formula; symmetry; case; theory; remark; result
cesium gold chloride (Cs2AuCl); Cmcm, orthorhombic; -; r2SCAN+rVV10; -; ΔH_f -1.30 eV/atom
strontium calcium ruthenium oxide (Sr2CaRuO6); I4/m, tetragonal; -; r²SCAN; -; ΔH_f -2.40 eV/atom
Hf2S4Br3Cl; P1, triclinic; -; HSE06+D3; -; mean interatomic distance between chlorine and its 2 nearest neighbouring atoms 2.583 angstrom
Mg6NiPtPd4; I4/mmm; -; HISS; -; calculated bandgap 0.00 eV
ZrRb2Cl2Br4; C2/m, monoclinic; -2% strain applied along the [010] axis; r²SCAN; -; "lowest optical phonon frequency at Γ (imaginary shown as negative) 15.48 cm-1; relative permittivity ε_r (electronic contribution, averaged over directions) 3.188; directionally averaged long-wavelength refractive index 1.786"
Ru2CoAl4; R-3m; -; r2SCAN+rVV10; -; atomic volume 14.0 Å^3/atom
CaLaAuCu; F-43m; -; LDA; -; atomic volume 22.6 Å^3/atom
intermetallic Cu2Al3; I4/mmm, tetragonal; -; PET-OMat-S (machine-learned potential); without LO-TO splitting; ω_max(Γ) 269 cm-1
iridium bismuth sulfide (IrBiS); Pca2_1, orthorhombic; -; rev-vdW-DF2; doubtful: it includes the strain energy of another functional's geometry; ΔH_f -0.22 eV/atom
ZnHfN2; R-3m; -; HSE; -; atomic volume 11.1 Å^3/atom
Sn2Be2P3As; C2, monoclinic; ε_biax = -1.2% in the (001) plane; r²SCAN; doubtful; "relative permittivity ε_r (electronic contribution, averaged over directions) 10.21; directionally averaged long-wavelength refractive index 3.195"
intermetallic LuNi4In; F-43m, cubic; -; r²SCAN; -; electronic DOS in a window of about ±0.2 eV centered on the Fermi energy 0.730 states/eV per atom
ZnMgGeO4; Imma, orthorhombic; -; GGA-PBEsol; -; "transverse wave speed c_T in a polycrystalline solid 3.939 km s⁻¹; Θ_D (elastic) 600.6 K"
AlGa3SbP3; Pm, monoclinic; fixed Ga3AlSbAs3 cell; MACE-MPA-0 (machine-learned potential); -; lowest optical phonon frequency at Γ (imaginary shown as negative) 64.85 cm-1
In2B5P3As4; R3m, rhombohedral; -; PET-OMAD-S (machine-learned potential); -; atomic volume 16.0 Å^3/atom
AlBP2; P-4m2, tetragonal; under an applied pressure of 8 GPa; GLLB-SC; -; calculated lowest direct band-gap energy E_dir 1.194 eV